Relaxed structures from a DFT study of these cases:
- HfCl4 adsorbed on a full inhibitor layer of CF3C2H4SH (bound by CF3C2H4SH → C3H4SF3* + ½ H2; 5.7 per nm²) on bare Ru(0001)
- the reaction [C3H4F3S]* + HfCl4 → Cl* + [C3H4F3S]HfCl3 at a full inhibitor layer of CF3C2H4SH (bound by CF3C2H4SH → C3H4SF3* + ½ H2; 5.7 per nm²) on bare Ru(0001)
- the reaction HfCl4 → HfCl3* + Cl* at a full inhibitor layer of CF3C2H4SH (bound by CF3C2H4SH → C3H4SF3* + ½ H2; 5.7 per nm²) on bare Ru(0001)
- HfCl4 adsorbed on a full inhibitor layer of CF3C2H4SH (bound by CF3C2H4SH → C3H4SF3* + ½ H2; 5.7 per nm²), less one molecule per cell, on bare Ru(0001)
- the reaction [C3H4F3S]* + HfCl4 → Cl* + [C3H4F3S]HfCl3 at a full inhibitor layer of CF3C2H4SH (bound by CF3C2H4SH → C3H4SF3* + ½ H2; 5.7 per nm²), less one molecule per cell, on bare Ru(0001)
- the reaction HfCl4 → HfCl3* + Cl* at a full inhibitor layer of CF3C2H4SH (bound by CF3C2H4SH → C3H4SF3* + ½ H2; 5.7 per nm²), less one molecule per cell, on bare Ru(0001)

They can include metastable forms and reference structures, such as a clean host or a free molecule. Learned potentials proposed many of the starting structures, and made any amorphous part.

A slab (C24F24H32Ru100S8), relaxed in r2SCAN+rVV10 with the first 50 atoms held:
188
Lattice="13.485 0 0 -6.7425 11.6784 0 0 0 27.5" pbc="T T F"
Ru 0 1.557 6
Ru 2.697 1.557 6
Ru 5.394 1.557 6
Ru 8.091 1.557 6
Ru 10.788 1.557 6
Ru -1.349 3.893 6
Ru 1.348 3.893 6
Ru 4.045 3.893 6
Ru 6.742 3.893 6
Ru 9.439 3.893 6
Ru -2.697 6.229 6
Ru 0 6.229 6
Ru 2.697 6.229 6
Ru 5.394 6.229 6
Ru 8.091 6.229 6
Ru -4.046 8.564 6
Ru -1.349 8.564 6
Ru 1.348 8.564 6
Ru 4.045 8.564 6
Ru 6.742 8.564 6
Ru -5.394 10.9 6
Ru -2.697 10.9 6
Ru 0 10.9 6
Ru 2.697 10.9 6
Ru 5.394 10.9 6
Ru 1.348 0.779 8.126
Ru 4.045 0.779 8.126
Ru 6.742 0.779 8.126
Ru 9.439 0.779 8.126
Ru 12.136 0.779 8.126
Ru 0 3.114 8.126
Ru 2.697 3.114 8.126
Ru 5.394 3.114 8.126
Ru 8.091 3.114 8.126
Ru 10.788 3.114 8.126
Ru -1.349 5.45 8.126
Ru 1.348 5.45 8.126
Ru 4.045 5.45 8.126
Ru 6.742 5.45 8.126
Ru 9.439 5.45 8.126
Ru -2.697 7.786 8.126
Ru 0 7.786 8.126
Ru 2.697 7.786 8.126
Ru 5.394 7.786 8.126
Ru 8.091 7.786 8.126
Ru -4.046 10.121 8.126
Ru -1.349 10.121 8.126
Ru 1.348 10.121 8.126
Ru 4.045 10.121 8.126
Ru 6.742 10.121 8.126
Ru 0 1.558 10.235
Ru 2.691 1.557 10.248
Ru 8.092 1.552 10.244
Ru -1.352 3.889 10.247
Ru 1.351 3.882 10.25
Ru 4.049 3.895 10.235
Ru 6.741 3.892 10.248
Ru 9.44 3.896 10.234
Ru -2.702 6.234 10.245
Ru 2.712 6.227 10.233
Ru 6.751 8.561 10.237
Ru -5.4 10.899 10.246
Ru -2.691 10.894 10.246
Ru 0.013 10.901 10.225
Ru 5.397 10.908 10.244
Ru 5.399 1.555 10.251
Ru 10.794 1.559 10.255
Ru 0.003 6.231 10.251
Ru 5.404 6.235 10.256
Ru 8.102 6.223 10.26
Ru -4.036 8.554 10.258
Ru -1.342 8.555 10.263
Ru 1.358 8.579 10.256
Ru 4.056 8.563 10.257
Ru 2.665 10.876 10.287
Ru 1.351 0.774 12.323
Ru 3.992 0.757 12.307
Ru 6.737 0.824 12.311
Ru 9.471 0.788 12.321
Ru 12.124 0.759 12.3
Ru -0.005 3.087 12.322
Ru 2.712 3.118 12.315
Ru 5.426 3.107 12.325
Ru 8.083 3.112 12.309
Ru 10.784 3.115 12.32
Ru 1.334 5.436 12.289
Ru 6.751 5.449 12.276
Ru -1.314 5.468 12.322
Ru 4.054 5.481 12.314
Ru 9.454 5.487 12.342
Ru -2.695 7.775 12.298
Ru -0.042 7.771 12.324
Ru 2.733 7.755 12.307
Ru 5.392 7.768 12.328
Ru 8.12 7.774 12.338
Ru -4.005 10.09 12.306
Ru -1.378 10.092 12.313
Ru 4.08 10.128 12.318
Ru 6.75 10.101 12.304
Ru 1.357 10.077 12.576
S 9.405 3.858 14.034
S 4.063 3.951 14.009
S -0.198 11.047 14.007
S 10.807 0.031 14.109
S 2.638 0.134 14.141
S 0.029 4.719 14.057
S 6.857 8.631 14.081
S 1.632 8.385 14.183
H 2.441 2.156 15.328
H 7.369 2.205 15.29
H 12.716 0.366 15.518
H 11.671 1.787 15.486
H -4.981 9.543 15.535
C 11.682 0.702 15.603
H 3.539 8.72 15.622
H -2.456 10.21 15.644
C 2.819 1.188 15.651
F 7.7 6.182 15.719
H 0.216 6.385 15.721
C 2.484 8.978 15.737
C 7.48 9.222 15.73
H 2.397 10.064 15.717
C 9.069 3.427 15.805
H 6.951 3.838 15.803
C 3.925 4.204 15.826
C -0.004 5.319 15.791
H -2.143 5.556 15.825
H 3.856 6.362 15.847
C -0.454 10.982 15.835
H 3.888 1.264 15.854
H -1.261 8.959 15.942
H 9.754 2.612 16.035
C 7.628 3.004 15.994
H 5.484 5.701 15.968
H 6.874 10.099 15.961
H 5.993 0.316 16.109
H 2.867 4.098 16.064
C -1.54 9.985 16.198
H 4.471 3.39 16.3
H 0.791 4.809 16.336
C 4.448 5.548 16.276
F -4.002 7.239 16.344
H 0.501 10.769 16.313
H -1.574 3.985 16.427
H 9.327 4.292 16.415
C -1.362 5.055 16.403
H 1.004 0.545 16.63
C 8.205 6.986 16.691
H 9.908 0.404 16.794
C 10.98 0.217 16.854
C 2.061 0.675 16.857
C 7.39 8.235 16.872
H 0.764 8.428 16.942
C 1.853 8.37 16.977
H 4.377 10.822 16.987
H 2.113 7.317 17.095
H 6.362 7.928 17.061
H -4.288 11.404 17.218
C 7.378 2.51 17.394
F 6.079 2.173 17.563
F 8.096 1.393 17.667
F 1.35 2.75 17.738
C -1.857 10.04 17.674
C -1.431 5.556 17.821
C 4.386 5.623 17.783
F 8.224 6.253 17.814
H 7.758 8.716 17.784
F -1.231 6.895 17.877
C 2.137 1.672 17.994
F 11.39 2.229 18.038
F -2.977 9.343 17.959
C 11.471 0.879 18.113
F -2.071 11.308 18.091
F 3.384 2.149 18.179
F 3.12 5.473 18.235
F 4.826 6.811 18.242
C 2.267 9.084 18.241
F 7.688 3.412 18.33
F 1.832 10.365 18.25
F 12.767 0.578 18.35
F 5.132 4.675 18.364
F -2.631 5.31 18.371
F 3.612 9.144 18.378
F -0.869 9.545 18.433
F -0.499 4.99 18.605
F 10.77 0.497 19.183
F 1.74 1.148 19.155
F 1.78 8.483 19.328

A slab (C24Cl4F24H32HfRu100S8), relaxed in r2SCAN+rVV10 with the first 50 atoms held:
193
Lattice="13.485 0 0 -6.7425 11.6784 0 0 0 30" pbc="T T F"
Ru 0 1.557 6
Ru 2.697 1.557 6
Ru 5.394 1.557 6
Ru 8.091 1.557 6
Ru 10.788 1.557 6
Ru -1.349 3.893 6
Ru 1.348 3.893 6
Ru 4.045 3.893 6
Ru 6.742 3.893 6
Ru 9.439 3.893 6
Ru -2.697 6.229 6
Ru 0 6.229 6
Ru 2.697 6.229 6
Ru 5.394 6.229 6
Ru 8.091 6.229 6
Ru -4.046 8.564 6
Ru -1.349 8.564 6
Ru 1.348 8.564 6
Ru 4.045 8.564 6
Ru 6.742 8.564 6
Ru -5.394 10.9 6
Ru -2.697 10.9 6
Ru 0 10.9 6
Ru 2.697 10.9 6
Ru 5.394 10.9 6
Ru 1.348 0.779 8.126
Ru 4.045 0.779 8.126
Ru 6.742 0.779 8.126
Ru 9.439 0.779 8.126
Ru 12.136 0.779 8.126
Ru 0 3.114 8.126
Ru 2.697 3.114 8.126
Ru 5.394 3.114 8.126
Ru 8.091 3.114 8.126
Ru 10.788 3.114 8.126
Ru -1.349 5.45 8.126
Ru 1.348 5.45 8.126
Ru 4.045 5.45 8.126
Ru 6.742 5.45 8.126
Ru 9.439 5.45 8.126
Ru -2.697 7.786 8.126
Ru 0 7.786 8.126
Ru 2.697 7.786 8.126
Ru 5.394 7.786 8.126
Ru 8.091 7.786 8.126
Ru -4.046 10.121 8.126
Ru -1.349 10.121 8.126
Ru 1.348 10.121 8.126
Ru 4.045 10.121 8.126
Ru 6.742 10.121 8.126
Ru 0.002 1.571 10.229
Ru 2.703 1.555 10.232
Ru 5.408 1.553 10.23
Ru 10.795 1.559 10.24
Ru 1.346 3.89 10.222
Ru 4.053 3.883 10.25
Ru 9.435 3.902 10.246
Ru 0.002 6.23 10.205
Ru 2.707 6.224 10.235
Ru 1.361 8.581 10.236
Ru 6.747 8.559 10.242
Ru -5.4 10.9 10.245
Ru -2.689 10.9 10.222
Ru 0.02 10.9 10.246
Ru 5.398 10.912 10.237
Ru 8.081 1.545 10.275
Ru -1.344 3.903 10.272
Ru 6.749 3.886 10.257
Ru -2.702 6.215 10.263
Ru 5.405 6.238 10.255
Ru 8.113 6.24 10.283
Ru -4.058 8.563 10.261
Ru -1.327 8.58 10.253
Ru 4.043 8.567 10.254
Ru 2.668 10.884 10.281
Ru 1.351 0.788 12.301
Ru 4.02 0.774 12.285
Ru 6.714 0.752 12.345
Ru 9.471 0.786 12.317
Ru 12.124 0.776 12.28
Ru -0.014 3.106 12.321
Ru 2.703 3.111 12.297
Ru 5.409 3.105 12.324
Ru 8.074 3.08 12.334
Ru 10.805 3.111 12.301
Ru 1.355 5.441 12.267
Ru 6.695 5.407 12.312
Ru -1.302 5.503 12.335
Ru 4.054 5.472 12.306
Ru -2.686 7.812 12.292
Ru -0.009 7.772 12.258
Ru 2.7 7.764 12.303
Ru 5.363 7.786 12.316
Ru -1.366 10.081 12.303
Ru 6.73 10.13 12.295
Ru -3.99 10.156 12.314
Ru 4.072 10.159 12.312
Ru 9.458 5.427 12.431
Ru 8.078 7.816 12.445
Ru 1.33 10.088 12.682
S 1.426 3.933 14.023
S 2.676 0.108 14.085
S 10.908 0.064 14.146
S 9.484 3.713 14.065
S 5.471 4.58 14.123
S 6.619 8.691 14.071
Cl -3.955 7.087 14.193
S 1.946 8.468 14.326
S 0.104 11.24 14.354
Cl -0.983 6.18 14.799
Hf -0.625 8.71 14.816
H 12.37 1.583 15.337
H 3.973 9.336 15.275
H 8.105 1.309 15.392
H 6.194 11.595 15.414
C 12.062 0.556 15.542
H 3.339 1.925 15.469
H 6.889 3.41 15.65
H 1.387 5.673 15.626
C 7.82 0.319 15.748
H 4.35 0.476 15.739
C 3.328 0.848 15.654
C 1.747 4.647 15.69
C 3.088 8.879 15.711
H -5.526 9.706 15.724
H 10.927 3.136 15.842
C 6.319 4.334 15.756
H 2.833 4.639 15.783
C 7.091 9.055 15.836
H 1.979 11.396 15.843
C 9.929 3.569 15.875
H 7.008 5.171 15.858
Cl -2.659 9.343 15.891
H 4.225 7.079 16.007
H -2.902 5.599 16.239
H 8.2 7.267 16.233
H 6.252 9.621 16.236
H 9.232 2.839 16.289
H 2.552 9.588 16.338
C 3.423 7.63 16.505
H -0.017 3.803 16.602
H 2.558 6.977 16.604
C 9.935 4.85 16.69
C 7.406 7.848 16.696
C 2.469 0.441 16.831
H 1.474 0.881 16.771
H 4.672 3.402 16.81
C 1.053 3.883 16.793
H 8.938 5.27 16.81
H 6.536 7.206 16.831
C 11.381 0.394 16.887
H 1.462 2.883 16.895
C 5.315 4.279 16.89
H 4.678 5.162 16.898
H -4.388 11.04 16.864
C 7.005 0.335 17.028
H 10.634 1.169 17.047
H 4.136 11.11 16.971
H 6.344 1.2 17.079
Cl 0.233 8.574 17.055
H -0.349 11.115 17.122
C 3.846 7.973 17.917
F 4.622 9.087 17.936
C 12.339 0.468 18.049
F -0.409 1.601 18.019
F 6.483 11.125 18.034
F -1.933 3.774 18.055
C 1.218 4.585 18.123
C 10.465 4.588 18.088
C 7.91 8.203 18.094
F -4.785 9.296 18.09
C 3.074 0.828 18.158
F 8.722 1.436 18.246
F 3.337 2.162 18.219
C 5.985 4.227 18.243
F 0.494 5.715 18.171
C 7.89 0.364 18.251
F 2.511 4.944 18.329
F 1.949 10.955 18.313
F 4.246 0.202 18.37
F 6.733 3.112 18.376
F 6.825 5.271 18.413
F 4.572 6.979 18.463
F 8.648 7.193 18.583
F -2.64 5.716 18.689
F 2.816 8.208 18.725
F 9.555 3.983 18.864
F 6.927 8.438 18.965
F 0.852 3.813 19.147
F 11.698 0.43 19.215
F 2.263 0.54 19.175
F 5.105 4.245 19.239
F 7.181 0.409 19.375

A slab (C24Cl4F24H32HfRu100S8), relaxed in r2SCAN+rVV10 with the first 50 atoms held:
193
Lattice="13.485 0 0 -6.7425 11.6784 0 0 0 30" pbc="T T F"
Ru 0 1.557 6
Ru 2.697 1.557 6
Ru 5.394 1.557 6
Ru 8.091 1.557 6
Ru 10.788 1.557 6
Ru -1.349 3.893 6
Ru 1.348 3.893 6
Ru 4.045 3.893 6
Ru 6.742 3.893 6
Ru 9.439 3.893 6
Ru -2.697 6.229 6
Ru 0 6.229 6
Ru 2.697 6.229 6
Ru 5.394 6.229 6
Ru 8.091 6.229 6
Ru -4.046 8.564 6
Ru -1.349 8.564 6
Ru 1.348 8.564 6
Ru 4.045 8.564 6
Ru 6.742 8.564 6
Ru -5.394 10.9 6
Ru -2.697 10.9 6
Ru 0 10.9 6
Ru 2.697 10.9 6
Ru 5.394 10.9 6
Ru 1.348 0.779 8.126
Ru 4.045 0.779 8.126
Ru 6.742 0.779 8.126
Ru 9.439 0.779 8.126
Ru 12.136 0.779 8.126
Ru 0 3.114 8.126
Ru 2.697 3.114 8.126
Ru 5.394 3.114 8.126
Ru 8.091 3.114 8.126
Ru 10.788 3.114 8.126
Ru -1.349 5.45 8.126
Ru 1.348 5.45 8.126
Ru 4.045 5.45 8.126
Ru 6.742 5.45 8.126
Ru 9.439 5.45 8.126
Ru -2.697 7.786 8.126
Ru 0 7.786 8.126
Ru 2.697 7.786 8.126
Ru 5.394 7.786 8.126
Ru 8.091 7.786 8.126
Ru -4.046 10.121 8.126
Ru -1.349 10.121 8.126
Ru 1.348 10.121 8.126
Ru 4.045 10.121 8.126
Ru 6.742 10.121 8.126
Ru 0.006 1.568 10.225
Ru 2.705 1.556 10.229
Ru 5.405 1.559 10.225
Ru 10.797 1.553 10.236
Ru 1.349 3.892 10.22
Ru 4.051 3.885 10.248
Ru 9.437 3.906 10.246
Ru -2.703 6.214 10.247
Ru 0.006 6.224 10.215
Ru 2.702 6.233 10.235
Ru 6.753 8.556 10.247
Ru -5.4 10.899 10.24
Ru -2.678 10.9 10.218
Ru 0.02 10.899 10.247
Ru 5.4 10.912 10.232
Ru 8.093 1.549 10.267
Ru -1.348 3.894 10.263
Ru 6.753 3.891 10.26
Ru 5.405 6.237 10.259
Ru 8.111 6.239 10.271
Ru -4.052 8.562 10.256
Ru -1.32 8.591 10.261
Ru 1.358 8.584 10.278
Ru 4.042 8.564 10.262
Ru 2.667 10.884 10.267
Ru 1.357 0.781 12.296
Ru 4.027 0.77 12.282
Ru 6.724 0.78 12.323
Ru 9.485 0.78 12.314
Ru 12.128 0.773 12.281
Ru -0.018 3.096 12.316
Ru 2.698 3.105 12.291
Ru 5.409 3.1 12.321
Ru 8.077 3.089 12.323
Ru 10.803 3.108 12.299
Ru 1.362 5.421 12.267
Ru 6.697 5.412 12.31
Ru -1.315 5.464 12.284
Ru 4.058 5.479 12.312
Ru -0.03 7.739 12.319
Ru -2.703 7.809 12.264
Ru 2.704 7.775 12.326
Ru 5.369 7.787 12.322
Ru -1.353 10.086 12.313
Ru 6.736 10.123 12.285
Ru -3.982 10.153 12.307
Ru 4.077 10.151 12.303
Ru 9.463 5.424 12.445
Ru 8.09 7.815 12.43
Ru 1.322 10.114 12.711
S 1.39 3.897 14.02
S 2.686 0.126 14.08
S 10.904 0.064 14.145
S 9.558 3.756 14.099
S 5.385 4.631 14.084
S 6.696 8.725 14.092
Cl -3.92 7.073 14.226
S 2.053 8.554 14.373
S 0.227 11.494 14.387
Cl -0.659 6.598 14.574
Hf -0.497 9.096 14.854
H 12.965 0.45 15.349
H 8.438 1.484 15.332
H 4.217 9.08 15.305
H 3.27 2.004 15.409
H -2.415 5.002 15.43
H 11.868 1.825 15.453
H -5.195 9.823 15.452
C 11.935 0.742 15.564
C 3.336 0.934 15.617
H 4.383 0.633 15.675
C 7.949 0.602 15.747
C 10.314 4.271 15.717
C 1.648 4.502 15.743
H 1.69 5.588 15.653
C 3.232 8.926 15.741
C 7.352 9.339 15.723
H 6.961 4.128 15.767
C 6.09 4.784 15.779
Cl -2.621 9.428 15.844
H 6.424 5.819 15.865
H 2.623 4.12 16.032
H 6.626 10.095 16.017
H 1.954 11.537 16.007
H 10.794 3.379 16.113
H 8.663 5.556 16.238
H 2.881 9.84 16.215
H -0.421 4.245 16.337
H 3.84 6.959 16.379
H 8.366 7.645 16.595
H 1.49 0.742 16.727
C 0.582 4.054 16.721
C 9.333 4.844 16.715
C 3.201 7.772 16.731
C 2.547 0.502 16.834
H 6.507 1.838 16.801
H 4.807 3.367 16.807
H 4.216 5.027 16.845
C 7.526 8.302 16.814
C 11.434 0.248 16.909
C 7.059 0.907 16.938
H 0.669 2.993 16.946
C 5.115 4.412 16.877
H 2.187 7.394 16.867
H 6.625 7.707 16.935
H 10.351 0.322 16.978
H -4.097 11.109 16.992
H 6.342 0.103 17.109
Cl 0.328 9.25 17.098
H 4.962 10.886 17.093
H 8.741 4.064 17.187
F -2.764 6.658 17.323
C 10.043 5.598 17.814
F 0.205 6.074 17.882
F 11.569 2.344 17.992
C 0.716 4.831 18.016
F 4.936 8.705 18.041
F -0.177 1.073 18.122
C 11.955 1.053 18.072
C 3.035 1.159 18.098
F 8.789 2.027 18.115
F 2.847 2.504 18.063
C 3.68 8.184 18.102
C 7.864 1.031 18.211
C 5.717 4.623 18.247
C 7.815 8.943 18.17
F 4.361 0.974 18.281
F -4.361 9.215 18.325
F 7.165 10.122 18.322
F 6.8 3.839 18.436
F 2.01 4.994 18.373
F 6.136 5.895 18.404
F -2.556 4.834 18.468
F 1.819 11.591 18.479
F 9.164 6.067 18.712
F 2.92 9.129 18.661
F 3.723 7.142 18.938
F 0.093 4.236 19.031
F 11.52 0.568 19.234
F 2.41 0.699 19.178
F 4.849 4.352 19.218
F 7.45 8.158 19.181
F 7.098 1.288 19.268

A slab (C24F24H32Ru100S8), relaxed in r2SCAN+rVV10 with the first 50 atoms held:
188
Lattice="13.485 0 0 -6.7425 11.6784 0 0 0 27.5" pbc="T T F"
Ru 0 1.557 6
Ru 2.697 1.557 6
Ru 5.394 1.557 6
Ru 8.091 1.557 6
Ru 10.788 1.557 6
Ru -1.349 3.893 6
Ru 1.348 3.893 6
Ru 4.045 3.893 6
Ru 6.742 3.893 6
Ru 9.439 3.893 6
Ru -2.697 6.229 6
Ru 0 6.229 6
Ru 2.697 6.229 6
Ru 5.394 6.229 6
Ru 8.091 6.229 6
Ru -4.046 8.564 6
Ru -1.349 8.564 6
Ru 1.348 8.564 6
Ru 4.045 8.564 6
Ru 6.742 8.564 6
Ru -5.394 10.9 6
Ru -2.697 10.9 6
Ru 0 10.9 6
Ru 2.697 10.9 6
Ru 5.394 10.9 6
Ru 1.348 0.779 8.126
Ru 4.045 0.779 8.126
Ru 6.742 0.779 8.126
Ru 9.439 0.779 8.126
Ru 12.136 0.779 8.126
Ru 0 3.114 8.126
Ru 2.697 3.114 8.126
Ru 5.394 3.114 8.126
Ru 8.091 3.114 8.126
Ru 10.788 3.114 8.126
Ru -1.349 5.45 8.126
Ru 1.348 5.45 8.126
Ru 4.045 5.45 8.126
Ru 6.742 5.45 8.126
Ru 9.439 5.45 8.126
Ru -2.697 7.786 8.126
Ru 0 7.786 8.126
Ru 2.697 7.786 8.126
Ru 5.394 7.786 8.126
Ru 8.091 7.786 8.126
Ru -4.046 10.121 8.126
Ru -1.349 10.121 8.126
Ru 1.348 10.121 8.126
Ru 4.045 10.121 8.126
Ru 6.742 10.121 8.126
Ru -0.001 1.562 10.24
Ru 2.704 1.556 10.247
Ru 5.391 1.558 10.222
Ru 8.096 1.562 10.243
Ru 10.792 1.556 10.245
Ru 1.341 3.894 10.233
Ru 6.749 3.892 10.249
Ru -2.703 6.234 10.244
Ru 2.701 6.231 10.248
Ru 8.095 6.235 10.235
Ru -4.038 8.555 10.246
Ru 1.36 8.572 10.232
Ru 6.751 8.562 10.234
Ru -5.4 10.894 10.242
Ru 0.019 10.899 10.246
Ru 5.399 10.91 10.24
Ru -1.352 3.888 10.252
Ru 4.042 3.886 10.25
Ru 9.442 3.899 10.251
Ru -0.005 6.236 10.258
Ru 5.401 6.233 10.252
Ru -1.336 8.568 10.28
Ru 4.044 8.562 10.261
Ru -2.689 10.9 10.257
Ru 2.663 10.885 10.284
Ru 1.344 0.768 12.312
Ru 4.014 0.777 12.301
Ru 6.734 0.813 12.292
Ru 9.471 0.814 12.333
Ru 12.116 0.772 12.293
Ru -0.035 3.098 12.325
Ru 2.701 3.108 12.312
Ru 5.408 3.119 12.317
Ru 8.089 3.092 12.292
Ru 10.772 3.158 12.344
Ru 1.341 5.43 12.301
Ru 6.737 5.408 12.306
Ru 9.448 5.442 12.335
Ru -1.362 5.491 12.275
Ru 4.051 5.471 12.312
Ru -2.688 7.776 12.297
Ru 2.74 7.754 12.317
Ru 5.384 7.787 12.323
Ru 8.13 7.769 12.32
Ru -3.993 10.113 12.325
Ru -1.373 10.089 12.315
Ru 4.08 10.14 12.314
Ru 6.747 10.108 12.297
Ru -0.046 7.751 12.354
Ru 1.322 10.163 12.56
S 1.34 3.884 14.013
S 1.467 8.389 14.041
S 6.824 8.595 14.02
S 10.814 0.056 14.127
S 5.508 4.589 14.112
S -4.032 11.664 14.091
S 0.045 11.284 14.203
S 9.902 4.218 14.289
H -1.464 5.279 14.856
H -3.193 7.076 14.869
H 12.81 0.719 15.326
H 7.941 1.385 15.363
C -2.409 5.145 15.397
C 11.748 0.847 15.538
H 11.495 1.907 15.467
C 7.688 0.364 15.65
C 3.486 0.37 15.724
H 3.659 1.448 15.713
H 6.403 3.071 15.736
C 1.376 4.507 15.738
H -5.082 8.96 15.745
H 2.67 9.616 15.67
H -2.298 11.529 15.703
H 1.873 11.481 15.736
C 6.253 4.151 15.755
H 7.228 4.639 15.785
H 0.68 5.346 15.753
C -3.003 6.488 15.779
C 1.914 8.835 15.781
C 7.313 8.994 15.75
H 2.394 4.88 15.866
H 6.984 10.019 15.929
H 3.31 7.213 15.989
F -0.834 7.368 16.196
H 1.013 9.235 16.246
H -2.237 4.512 16.273
H 9.531 6.365 16.306
C 2.463 7.645 16.532
H -0.012 3.122 16.646
H 7.051 7.007 16.56
H 1.678 2.604 16.723
H 1.701 6.878 16.657
C -2.104 7.302 16.673
H 5.621 8.047 16.691
C 6.71 8.028 16.746
H 1.609 0.342 16.803
C 1.014 3.467 16.774
H 5.11 5.646 16.826
F -2.537 8.582 16.768
C 11.319 0.229 16.85
C 6.863 0.288 16.922
H 4.406 4.03 16.888
C 5.348 4.583 16.891
H -4.208 10.523 16.929
H 4.879 10.861 16.92
C -4.127 11.609 16.885
H 10.24 0.272 16.967
H 6.09 1.056 16.953
H -0.374 10.998 17.026
F -2.028 6.813 17.916
C 2.921 8.004 17.925
F 3.775 9.059 17.922
F -0.229 0.862 18.043
C 11.903 0.94 18.039
F 11.594 2.259 18.034
C 7.729 0.462 18.147
F 8.504 1.568 18.062
C 3.173 0.367 18.218
F 3.423 1.702 18.242
C 1.138 4.057 18.16
C 5.994 4.349 18.236
C 7.1 8.392 18.159
F 7.223 4.913 18.297
F 0.346 5.146 18.295
F 8.435 8.279 18.339
F 1.834 11.091 18.285
F 2.403 4.466 18.402
F 6.775 9.671 18.445
F 6.157 3.033 18.477
F 3.58 6.982 18.493
F -2.403 11.43 18.493
F 1.896 8.325 18.721
F 0.806 3.194 19.12
F 6.499 7.61 19.058
F 2.33 0.101 19.217
F 11.47 0.429 19.191
F 5.267 4.852 19.235
F 7.017 0.543 19.269
